Relaxed structures from a DFT study of dmap adsorbed on Al/Ni-terminated NiAl(110) precovered with 2.4 dmap per nm²

They can include metastable forms and reference structures, such as a clean host or a free molecule. Learned potentials proposed many of the starting structures, and made any amorphous part.

A slab (Al56C25H60N5Ni56O5), relaxed in rev-vdW-DF2 with the first 56 atoms held:
207
Lattice="14.112 0 0 -4.704 11.6418 0 0 0 27.5" pbc="T T F"
Ni 0 0 6
Ni 7.056 0 6
Al 4.704 0.832 6
Al 11.76 0.832 6
Ni 2.352 1.663 6
Ni 9.408 1.663 6
Al 0 2.495 6
Al 7.056 2.495 6
Ni 4.704 3.326 6
Ni 11.76 3.326 6
Al 2.352 4.158 6
Al 9.408 4.158 6
Ni 0 4.989 6
Ni 7.056 4.989 6
Al -2.352 5.821 6
Al 4.704 5.821 6
Ni 2.352 6.652 6
Ni 9.408 6.652 6
Al 0 7.484 6
Al 7.056 7.484 6
Ni -2.352 8.316 6
Ni 4.704 8.316 6
Al 2.352 9.147 6
Al 9.408 9.147 6
Ni 0 9.979 6
Ni 7.056 9.979 6
Al -2.352 10.81 6
Al 4.704 10.81 6
Ni 3.528 0 8.037
Ni 10.584 0 8.037
Al 1.176 0.832 8.037
Al 8.232 0.832 8.037
Ni 5.88 1.663 8.037
Ni 12.936 1.663 8.037
Al 3.528 2.495 8.037
Al 10.584 2.495 8.037
Ni 1.176 3.326 8.037
Ni 8.232 3.326 8.037
Al -1.176 4.158 8.037
Al 5.88 4.158 8.037
Ni 3.528 4.989 8.037
Ni 10.584 4.989 8.037
Al 1.176 5.821 8.037
Al 8.232 5.821 8.037
Ni -1.176 6.652 8.037
Ni 5.88 6.652 8.037
Al 3.528 7.484 8.037
Al 10.584 7.484 8.037
Ni 1.176 8.316 8.037
Ni 8.232 8.316 8.037
Al -1.176 9.147 8.037
Al 5.88 9.147 8.037
Ni -3.528 9.979 8.037
Ni 3.528 9.979 8.037
Al 1.176 10.81 8.037
Al 8.232 10.81 8.037
Al 4.709 0.818 10.029
Al 11.754 0.837 10.049
Ni 2.39 1.673 10.044
Al 0.004 2.485 10.011
Al 2.332 4.145 10.026
Al 9.424 4.183 10.024
Ni 0.022 5.006 10.029
Al -2.329 5.832 10.048
Ni 2.33 6.641 10.028
Ni 9.45 6.667 10.028
Ni -2.353 8.299 10.046
Al 9.411 9.136 10.045
Ni 0.025 9.978 10.049
Al -2.351 10.801 10.01
Al 7.063 2.479 10.052
Ni 4.682 3.335 10.129
Ni 11.762 3.307 10.067
Ni 7.036 4.977 10.076
Al 4.714 5.817 10.084
Al 0.001 7.479 10.057
Al 7.058 7.482 10.074
Ni 4.706 8.283 10.053
Al 2.341 9.127 10.062
Ni 7.073 9.996 10.071
Al 4.697 10.786 10.091
Ni 2.356 11.625 10.116
Ni 9.378 11.621 10.06
Ni 9.399 1.642 10.183
Ni 5.835 1.617 11.919
Ni 13.05 1.668 11.944
Ni 1.153 3.299 11.913
Ni 8.254 3.382 11.909
Ni 3.401 4.956 11.896
Ni -3.489 9.932 11.912
Ni -1.174 11.613 11.902
Ni 10.643 5.078 11.971
Ni -1.159 6.66 11.995
Ni 5.875 6.711 12.037
Ni 1.14 8.257 12.002
Ni 8.307 8.305 11.961
Ni 3.446 9.94 11.987
Ni 5.966 11.531 11.961
Al 1.215 0.806 12.063
Al -1.155 4.193 12.094
Al 8.317 5.849 12.084
Al 3.473 7.478 12.135
Al -1.169 9.125 12.123
Al 10.542 2.653 12.166
Al 5.926 4.079 12.247
Al 5.873 9.129 12.151
Al 8.195 0.826 12.392
Al 8.341 10.735 12.399
Al 3.534 2.453 12.454
Al 1.14 5.742 12.505
Al 1.126 10.782 12.485
Al 10.618 7.52 12.75
O 11.299 1.406 13.286
O 5.709 5.292 13.59
O 8.392 1.113 14.147
O 3.513 2.538 14.251
H 1.468 2.751 14.363
O 10.562 7.761 14.512
H 3.783 0.378 14.616
H 3.254 4.91 14.58
N 8.422 11.014 14.587
H -3.629 11.527 14.581
C 11.375 1.221 14.711
H 5.977 1.369 14.708
H 13.499 1.429 14.658
H 10.374 5.137 14.739
H 7.249 6.068 14.739
H -1.114 10.231 14.694
N 0.898 10.939 14.694
N 1.205 5.259 14.827
H 10.15 9.775 14.776
H -0.146 3.631 14.9
C 6.29 5.526 14.886
H 4.737 6.988 14.896
H 7.93 8.982 14.894
H 2.353 9.403 14.92
H 6.53 10.084 14.895
H 10.605 0.476 14.965
C 2.378 2.977 14.965
H 7.27 3.597 14.989
H -0.884 5.243 15.023
H 2.184 7.111 15.031
H 0.655 8.918 15.032
C -4.296 10.785 15.045
C 12.756 0.725 15.075
H 11.781 3.305 15.079
H 0.401 7.146 15.131
C -0.532 11.091 15.054
C 7.849 0.402 15.235
H 10.059 2.852 15.177
C 2.432 4.501 15.189
C 7.576 9.972 15.212
H 3.458 10.982 15.159
C 6.312 0.476 15.262
C -0.024 4.631 15.332
C 1.37 9.693 15.313
C 11.08 2.529 15.416
C 1.299 6.591 15.423
H 5.589 3.612 15.594
C 6.532 4.183 15.562
H -2.095 6.824 15.635
C 10.198 5.677 15.681
C 5.343 6.467 15.657
C 10.923 7.019 15.652
H 9.113 5.841 15.768
H 4.529 8.934 16
H 2.186 1.151 16.143
H -4.255 10.906 16.141
H 12.858 0.728 16.18
H -0.624 11.14 16.156
H 5.96 0.579 16.309
C 2.286 2.232 16.299
H 2.662 4.713 16.254
H 4.648 5.863 16.287
H 7.637 10.047 16.314
H -0.008 4.559 16.438
H 1.405 9.787 16.416
H 11.17 2.426 16.509
H 10.531 5.056 16.528
H 1.363 6.532 16.529
N 5.992 7.5 16.462
H 9.471 0.829 16.639
C 8.382 0.933 16.571
H 6.905 4.31 16.59
H 8.124 1.995 16.699
H -0.859 8.026 16.779
H 9.535 8.143 16.82
H 3.202 2.413 16.886
H 1.423 2.579 16.89
C 10.571 7.782 16.938
C 5.002 8.48 16.885
H 7.516 6.3 17.288
N -2.697 8.926 17.278
H 7.939 0.365 17.403
H 4.197 8.033 17.517
H 5.485 9.277 17.47
C 6.702 6.96 17.611
C -1.348 8.514 17.63
H 10.568 7.053 17.787
H -0.751 9.396 17.906
H 9.806 9.984 18.127
H 7.147 7.784 18.19
H 6.032 6.382 18.292
C -3.285 9.666 18.385
H -1.335 7.804 18.492
H -2.684 10.563 18.6
H -3.345 9.057 19.318

A slab (Al56C25H60N5Ni56O5), relaxed in rev-vdW-DF2 with the first 56 atoms held:
207
Lattice="14.112 0 0 -4.704 11.6418 0 0 0 27.5" pbc="T T F"
Ni 0 0 6
Ni 7.056 0 6
Al 4.704 0.832 6
Al 11.76 0.832 6
Ni 2.352 1.663 6
Ni 9.408 1.663 6
Al 0 2.495 6
Al 7.056 2.495 6
Ni 4.704 3.326 6
Ni 11.76 3.326 6
Al 2.352 4.158 6
Al 9.408 4.158 6
Ni 0 4.989 6
Ni 7.056 4.989 6
Al -2.352 5.821 6
Al 4.704 5.821 6
Ni 2.352 6.652 6
Ni 9.408 6.652 6
Al 0 7.484 6
Al 7.056 7.484 6
Ni -2.352 8.316 6
Ni 4.704 8.316 6
Al 2.352 9.147 6
Al 9.408 9.147 6
Ni 0 9.979 6
Ni 7.056 9.979 6
Al -2.352 10.81 6
Al 4.704 10.81 6
Ni 3.528 0 8.037
Ni 10.584 0 8.037
Al 1.176 0.832 8.037
Al 8.232 0.832 8.037
Ni 5.88 1.663 8.037
Ni 12.936 1.663 8.037
Al 3.528 2.495 8.037
Al 10.584 2.495 8.037
Ni 1.176 3.326 8.037
Ni 8.232 3.326 8.037
Al -1.176 4.158 8.037
Al 5.88 4.158 8.037
Ni 3.528 4.989 8.037
Ni 10.584 4.989 8.037
Al 1.176 5.821 8.037
Al 8.232 5.821 8.037
Ni -1.176 6.652 8.037
Ni 5.88 6.652 8.037
Al 3.528 7.484 8.037
Al 10.584 7.484 8.037
Ni 1.176 8.316 8.037
Ni 8.232 8.316 8.037
Al -1.176 9.147 8.037
Al 5.88 9.147 8.037
Ni -3.528 9.979 8.037
Ni 3.528 9.979 8.037
Al 1.176 10.81 8.037
Al 8.232 10.81 8.037
Al 4.709 0.83 10.049
Ni 2.367 1.662 10.007
Al 0.013 2.5 10.037
Al 9.41 4.169 10.04
Ni 0.007 4.997 10.021
Ni 7.039 4.973 10.048
Al 4.716 5.832 10.015
Ni 9.413 6.648 10.026
Al -0.009 7.493 10.043
Al 7.047 7.488 10.047
Ni 4.687 8.312 10.012
Ni -0.026 9.989 10.021
Al -2.367 10.809 10.02
Ni 7.065 0.02 10.107
Ni 14.08 -0.001 10.091
Al 11.75 0.842 10.077
Al 7.059 2.493 10.053
Ni 4.728 3.315 10.101
Ni 11.763 3.321 10.105
Al 2.357 4.165 10.057
Al -2.344 5.837 10.051
Ni 2.349 6.669 10.127
Ni -2.341 8.333 10.059
Al 9.397 9.137 10.05
Al 2.336 9.155 10.052
Ni 7.065 10.002 10.088
Al 4.68 10.797 10.082
Ni 9.403 1.645 10.163
Ni 5.961 1.584 11.949
Ni 8.191 3.347 11.944
Ni 3.647 4.992 11.874
Ni 1.064 8.377 11.941
Ni -3.501 9.962 11.919
Ni -1.209 11.578 11.913
Ni 13.058 1.691 11.966
Ni 1.169 3.336 11.971
Ni 10.605 5.038 11.97
Ni 5.828 6.649 11.959
Ni -1.169 6.736 11.977
Ni 8.213 8.305 11.969
Ni 3.465 9.915 12.005
Ni 5.855 11.541 11.975
Al 1.235 0.842 12.133
Al 8.242 5.835 12.109
Al 5.828 9.105 12.132
Al 3.492 2.484 12.159
Al 10.507 2.622 12.182
Al -1.141 4.246 12.154
Al 1.16 5.821 12.196
Al 10.563 7.506 12.195
Al 1.142 10.78 12.165
Al 3.452 7.464 12.329
Al 8.299 10.763 12.349
Al 8.201 0.765 12.63
Al 5.924 4.243 12.628
Al -1.216 9.17 12.768
O 11.355 1.464 13.332
O 4.95 2.697 13.418
O 2.265 6.362 13.634
O 8.395 0.96 14.407
O -1.537 9.382 14.5
N 8.35 10.976 14.567
H -0.499 1.348 14.653
H 8.329 4.843 14.725
H 9.944 9.566 14.708
H 6.378 10.229 14.724
H -3.648 11.262 14.65
H 3.989 0.55 14.84
C 11.484 1.348 14.758
C 5.148 2.382 14.829
H 0.603 6.57 14.834
H 6.747 6.637 14.764
H 7.665 9.007 14.83
H 3.688 9.967 14.787
H 6.109 1.857 14.893
H 7.815 3.16 14.935
H 2.036 4.288 14.863
N 6.24 4.589 14.856
H 5.013 6.303 14.936
H 10.639 5.53 15
H -1.835 6.182 15.012
C 1.688 6.401 14.97
C 9.697 10.581 15.045
H 10.64 0.726 15.096
C 12.819 0.709 15.081
H 10.461 3.208 15.139
H 12.242 3.358 15.13
C 7.375 10.024 15.132
H 3.057 2.017 15.24
C 7.609 4.195 15.243
H 2.069 8.498 15.193
C 6.013 5.988 15.262
C 4.03 1.516 15.366
C 11.399 2.712 15.427
H 4.268 4.226 15.44
C 5.24 3.724 15.522
H -0.559 7.835 15.455
H 6.849 0.205 15.553
C 7.955 0.3 15.582
C 11.351 6.117 15.6
C 1.839 5.033 15.653
C 2.303 7.563 15.717
C -1.155 8.739 15.685
C 3.826 10.537 15.718
H 3.399 7.457 15.76
H 0.963 2.578 15.902
N 10.797 7.436 15.857
H 0.549 10.045 15.929
H 4.897 10.583 15.952
H 8.833 6.731 16.058
H 12.944 0.688 16.183
H 7.356 10.099 16.237
H 9.71 10.628 16.151
H 7.734 4.304 16.335
H 2.718 5.053 16.342
H 4.194 1.33 16.439
N 0.646 4.595 16.375
H 6.104 6.088 16.362
H 8.909 2.013 16.484
H 11.413 2.605 16.525
H 11.565 5.566 16.547
C -2.367 8.314 16.527
C -0.298 9.684 16.529
H 3.334 10.007 16.55
H 5.49 3.588 16.591
C 9.572 7.311 16.628
H 1.93 7.629 16.749
C 8.336 1.143 16.833
C 0.801 3.209 16.787
H 9.149 8.303 16.84
H -2.902 9.229 16.83
H -0.899 10.556 16.833
H 0.113 6.46 17.207
H -0.113 2.87 17.298
H 0.091 9.192 17.435
H 9.022 0.549 17.487
H 1.66 3.062 17.484
C 0.346 5.434 17.524
H -1.988 7.841 17.469
H 1.408 11.481 17.503
N 7.209 1.637 17.627
H 9.738 6.793 17.604
H -0.539 5.039 18.045
H 8.23 3.393 18.189
C 6.481 0.542 18.258
H 1.191 5.473 18.253
C 7.684 2.558 18.651
H 5.617 0.939 18.811
H 2.417 11.618 18.976
H 6.83 2.965 19.213
H 8.369 2.062 19.377

A slab (Al56C25H60N5Ni56O5), relaxed in rev-vdW-DF2 with the first 56 atoms held:
207
Lattice="14.112 0 0 -4.704 11.6418 0 0 0 27.5" pbc="T T F"
Ni 0 0 6
Ni 7.056 0 6
Al 4.704 0.832 6
Al 11.76 0.832 6
Ni 2.352 1.663 6
Ni 9.408 1.663 6
Al 0 2.495 6
Al 7.056 2.495 6
Ni 4.704 3.326 6
Ni 11.76 3.326 6
Al 2.352 4.158 6
Al 9.408 4.158 6
Ni 0 4.989 6
Ni 7.056 4.989 6
Al -2.352 5.821 6
Al 4.704 5.821 6
Ni 2.352 6.652 6
Ni 9.408 6.652 6
Al 0 7.484 6
Al 7.056 7.484 6
Ni -2.352 8.316 6
Ni 4.704 8.316 6
Al 2.352 9.147 6
Al 9.408 9.147 6
Ni 0 9.979 6
Ni 7.056 9.979 6
Al -2.352 10.81 6
Al 4.704 10.81 6
Ni 3.528 0 8.037
Ni 10.584 0 8.037
Al 1.176 0.832 8.037
Al 8.232 0.832 8.037
Ni 5.88 1.663 8.037
Ni 12.936 1.663 8.037
Al 3.528 2.495 8.037
Al 10.584 2.495 8.037
Ni 1.176 3.326 8.037
Ni 8.232 3.326 8.037
Al -1.176 4.158 8.037
Al 5.88 4.158 8.037
Ni 3.528 4.989 8.037
Ni 10.584 4.989 8.037
Al 1.176 5.821 8.037
Al 8.232 5.821 8.037
Ni -1.176 6.652 8.037
Ni 5.88 6.652 8.037
Al 3.528 7.484 8.037
Al 10.584 7.484 8.037
Ni 1.176 8.316 8.037
Ni 8.232 8.316 8.037
Al -1.176 9.147 8.037
Al 5.88 9.147 8.037
Ni -3.528 9.979 8.037
Ni 3.528 9.979 8.037
Al 1.176 10.81 8.037
Al 8.232 10.81 8.037
Ni 7.094 0 10.034
Ni 2.365 1.664 10.022
Al 0.009 2.497 10.04
Al 7.057 2.492 10.027
Al 2.356 4.156 10.042
Ni 0.017 5.008 10.028
Ni 7.042 4.972 10.026
Al 4.708 5.808 10.042
Al 11.755 5.815 10.028
Al 7.052 7.479 10.034
Ni -2.363 8.307 10.032
Ni 4.683 8.305 10.049
Ni 0.001 9.975 10.029
Al 4.734 10.815 10.028
Al 4.711 0.833 10.051
Al 11.761 0.832 10.072
Ni 9.404 1.65 10.13
Ni 4.707 3.333 10.146
Ni 11.736 3.29 10.081
Al 9.393 4.164 10.053
Ni 2.324 6.671 10.129
Ni 9.433 6.66 10.054
Al -0.014 7.485 10.092
Al 2.343 9.138 10.08
Al 9.419 9.139 10.053
Ni 7.09 9.994 10.064
Al -2.344 10.812 10.052
Ni 9.393 11.632 10.093
Ni 5.943 1.681 11.917
Ni 3.49 5.032 11.915
Ni 8.251 8.286 11.93
Ni -3.508 9.924 11.948
Ni 3.586 10.081 11.905
Ni 3.544 0.018 11.98
Ni 13.052 1.658 11.969
Ni 1.206 3.342 11.951
Ni 8.144 3.281 11.969
Ni 10.596 5.051 11.967
Ni 5.89 6.588 11.96
Ni -1.304 6.662 11.972
Ni 1.103 8.334 12.019
Ni 5.868 11.554 11.977
Al 1.239 0.844 12.133
Al -1.177 4.189 12.072
Al 8.235 5.793 12.087
Al 5.909 9.11 12.112
Al 1.158 10.842 12.09
Al 10.473 2.623 12.186
Al 3.618 7.452 12.198
Al -1.198 9.15 12.153
Al 3.553 2.497 12.302
Al 1.094 5.806 12.345
Al 8.313 10.738 12.365
Al 8.138 0.807 12.69
Al 5.925 4.2 12.756
Al 10.508 7.479 12.769
O 11.334 1.464 13.33
O 2.671 8.03 13.623
O 4.47 3.364 13.772
O 8.134 0.687 14.483
O 10.096 7.474 14.516
N 0.95 5.91 14.599
H -1.009 6.638 14.574
N 8.356 10.939 14.601
C 11.368 1.202 14.746
H 13.493 1.341 14.733
H 1.189 3.804 14.653
H 8.563 3.823 14.67
H -0.491 4.375 14.713
H 3.004 5.548 14.682
H 0.22 7.907 14.724
H 10.042 9.655 14.728
H -3.687 11.402 14.702
H 5.749 0.183 14.786
H 6.453 6.644 14.832
H 7.773 8.929 14.823
H 6.419 10.09 14.777
H 10.555 0.489 14.942
H 8.111 6.047 14.885
H 3.119 10.311 14.85
N 6.632 4.536 15.004
H 11.5 5.328 14.951
C -0.052 6.894 15.045
H 4.801 7.244 15.015
C 2.7 7.666 14.997
H -0.897 10.847 14.972
C 12.724 0.645 15.118
H 5.419 2.147 15.13
C 4.728 3.002 15.148
C 0.527 4.578 15.071
C 9.729 10.643 15.086
H 7.443 2.562 15.18
H 10.206 2.951 15.212
C 2.275 6.215 15.178
C 7.437 9.923 15.156
H 2.918 1.834 15.34
C 7.72 3.609 15.343
C 7.103 5.899 15.302
H 11.959 3.166 15.444
C 3.024 11.289 15.361
H 1.992 8.336 15.514
H 4.412 8.903 15.494
C 11.122 2.461 15.553
C 4.091 7.858 15.581
C 10.751 7.2 15.739
C 1.527 11.469 15.711
C 5.424 4.2 15.775
H 4.745 5.064 15.754
H -2.407 7.765 15.774
C 3.47 2.607 15.896
C 11.022 5.706 15.866
H 10.07 5.17 15.985
C -0.66 10.531 16.001
H 2.81 3.468 16.056
H -0.146 6.861 16.149
N 0.775 10.281 16.128
H 12.805 0.617 16.224
H 0.535 4.547 16.179
H -1.228 9.616 16.225
H 9.748 10.663 16.192
H 2.257 5.983 16.265
H 7.432 9.973 16.262
H 8.031 3.756 16.399
H 7.153 6.061 16.398
H 4.963 11.115 16.351
H 6.134 0.64 16.475
H 9.05 8.264 16.531
H 11.006 2.215 16.62
H 4.124 7.565 16.644
C 3.919 11.345 16.602
H 11.655 5.472 16.739
H -1.015 11.32 16.705
H 5.684 3.993 16.834
H 3.74 2.19 16.879
C 9.902 7.706 16.936
H 8.588 0.721 17.022
H 3.607 10.641 17.384
H 9.48 6.837 17.499
C 1.069 9.826 17.478
H 2.094 9.44 17.558
H 0.383 9.006 17.739
H -1.698 7.473 17.83
N 10.628 8.591 17.849
H 0.941 10.634 18.237
H 8.937 9.764 18.28
C -2.417 7.891 18.547
C 9.718 9.197 18.808
H -2.802 7.053 19.176
H -1.879 8.594 19.201
H 9.213 8.441 19.455
H -3.842 9.89 19.46

A slab (Al56C25H60N5Ni56O5), relaxed in rev-vdW-DF2 with the first 56 atoms held:
207
Lattice="14.112 0 0 -4.704 11.6418 0 0 0 27.5" pbc="T T F"
Ni 0 0 6
Ni 7.056 0 6
Al 4.704 0.832 6
Al 11.76 0.832 6
Ni 2.352 1.663 6
Ni 9.408 1.663 6
Al 0 2.495 6
Al 7.056 2.495 6
Ni 4.704 3.326 6
Ni 11.76 3.326 6
Al 2.352 4.158 6
Al 9.408 4.158 6
Ni 0 4.989 6
Ni 7.056 4.989 6
Al -2.352 5.821 6
Al 4.704 5.821 6
Ni 2.352 6.652 6
Ni 9.408 6.652 6
Al 0 7.484 6
Al 7.056 7.484 6
Ni -2.352 8.316 6
Ni 4.704 8.316 6
Al 2.352 9.147 6
Al 9.408 9.147 6
Ni 0 9.979 6
Ni 7.056 9.979 6
Al -2.352 10.81 6
Al 4.704 10.81 6
Ni 3.528 0 8.037
Ni 10.584 0 8.037
Al 1.176 0.832 8.037
Al 8.232 0.832 8.037
Ni 5.88 1.663 8.037
Ni 12.936 1.663 8.037
Al 3.528 2.495 8.037
Al 10.584 2.495 8.037
Ni 1.176 3.326 8.037
Ni 8.232 3.326 8.037
Al -1.176 4.158 8.037
Al 5.88 4.158 8.037
Ni 3.528 4.989 8.037
Ni 10.584 4.989 8.037
Al 1.176 5.821 8.037
Al 8.232 5.821 8.037
Ni -1.176 6.652 8.037
Ni 5.88 6.652 8.037
Al 3.528 7.484 8.037
Al 10.584 7.484 8.037
Ni 1.176 8.316 8.037
Ni 8.232 8.316 8.037
Al -1.176 9.147 8.037
Al 5.88 9.147 8.037
Ni -3.528 9.979 8.037
Ni 3.528 9.979 8.037
Al 1.176 10.81 8.037
Al 8.232 10.81 8.037
Al 4.708 0.82 10.029
Al 11.753 0.839 10.049
Ni 2.388 1.674 10.044
Al 0.003 2.486 10.011
Al 2.331 4.147 10.026
Al 9.423 4.186 10.024
Ni 0.021 5.008 10.029
Al -2.33 5.834 10.048
Ni 2.329 6.644 10.028
Ni 9.448 6.669 10.027
Ni -2.354 8.301 10.046
Al 9.41 9.138 10.045
Ni 0.024 9.98 10.049
Al -2.352 10.802 10.011
Al 7.062 2.482 10.052
Ni 4.681 3.338 10.129
Ni 11.761 3.309 10.067
Ni 7.035 4.98 10.076
Al 4.713 5.819 10.082
Al 0 7.481 10.058
Al 7.058 7.485 10.075
Ni 4.706 8.286 10.052
Al 2.341 9.13 10.062
Ni 7.073 9.998 10.071
Al 4.696 10.789 10.092
Ni 2.354 11.628 10.116
Ni 9.376 11.623 10.06
Ni 9.398 1.645 10.184
Ni 5.834 1.622 11.919
Ni 13.049 1.671 11.944
Ni 1.15 3.301 11.913
Ni 8.251 3.387 11.91
Ni 3.4 4.96 11.894
Ni -3.491 9.933 11.914
Ni -1.176 11.617 11.903
Ni 10.641 5.083 11.972
Ni -1.163 6.664 11.995
Ni 5.873 6.715 12.035
Ni 1.139 8.265 12.001
Ni 8.306 8.309 11.963
Ni 3.444 9.945 11.988
Ni 5.965 11.534 11.963
Al 1.214 0.808 12.064
Al -1.158 4.197 12.094
Al 8.315 5.853 12.085
Al 3.471 7.484 12.131
Al -1.171 9.129 12.126
Al 10.54 2.658 12.166
Al 5.925 4.085 12.248
Al 5.872 9.133 12.152
Al 8.195 0.83 12.392
Al 8.34 10.739 12.402
Al 3.532 2.457 12.453
Al 1.138 5.747 12.497
Al 1.124 10.789 12.488
Al 10.616 7.523 12.759
O 11.3 1.414 13.287
O 5.696 5.3 13.59
O 8.392 1.128 14.145
O 3.509 2.552 14.25
H 1.464 2.77 14.358
O 10.561 7.763 14.521
H 3.779 0.391 14.619
H 3.255 4.926 14.572
N 8.423 11.026 14.592
H -3.625 11.532 14.588
C 11.38 1.238 14.713
H 5.973 1.39 14.702
H 13.505 1.441 14.655
H 7.231 6.085 14.738
H -1.11 10.243 14.701
N 0.899 10.959 14.698
H 10.286 5.146 14.758
N 1.206 5.279 14.813
H 10.148 9.782 14.783
H -0.147 3.654 14.908
C 6.273 5.542 14.886
H 4.722 7.006 14.883
H 7.924 8.997 14.902
H 2.362 9.432 14.929
H 6.528 10.103 14.899
H 10.61 0.497 14.975
C 2.374 2.995 14.961
H 7.256 3.617 15.001
H -0.882 5.267 15.008
H 2.191 7.13 15
H 0.668 8.938 15.036
C 12.762 0.74 15.076
H 11.783 3.328 15.062
H 0.408 7.171 15.098
C -4.296 10.793 15.051
C -0.532 11.106 15.059
C 7.846 0.431 15.24
H 10.064 2.869 15.177
C 2.43 4.52 15.181
C 7.573 9.989 15.218
H 3.458 11.012 15.18
C 6.309 0.501 15.262
C -0.023 4.659 15.326
C 1.377 9.717 15.319
C 11.089 2.551 15.41
C 1.305 6.616 15.397
H 5.574 3.631 15.603
C 6.515 4.205 15.569
C 5.324 6.487 15.649
H -2.128 6.783 15.647
C 10.129 5.696 15.698
C 10.897 7.013 15.663
H 9.051 5.897 15.787
H 4.521 8.963 15.96
H 2.177 1.173 16.143
H -4.255 10.915 16.147
H 12.866 0.747 16.181
H 2.658 4.735 16.246
H -0.622 11.157 16.161
H 5.954 0.609 16.306
C 2.279 2.255 16.296
H 4.625 5.888 16.279
H 7.633 10.066 16.32
H -0.008 4.601 16.433
H 1.409 9.812 16.422
H 11.188 2.457 16.503
H 10.442 5.066 16.546
H 1.368 6.566 16.503
N 5.969 7.524 16.453
H 9.463 0.879 16.642
C 8.374 0.98 16.57
H 6.886 4.337 16.598
H 8.114 2.043 16.686
H -0.857 7.98 16.75
H 9.543 8.174 16.837
H 3.194 2.436 16.885
H 1.415 2.605 16.885
C 10.572 7.792 16.947
C 4.978 8.512 16.855
H 7.474 6.322 17.311
N -2.668 8.919 17.273
H 7.931 0.42 17.409
H 5.458 9.312 17.441
H 4.162 8.074 17.479
C 6.66 6.992 17.617
C -1.323 8.479 17.607
H 10.561 7.067 17.8
H -0.705 9.348 17.874
H 9.87 10.013 18.14
H 7.104 7.818 18.193
H 5.977 6.425 18.295
C -3.225 9.675 18.384
H -1.315 7.77 18.471
H -2.602 10.559 18.588
H -3.284 9.071 19.321
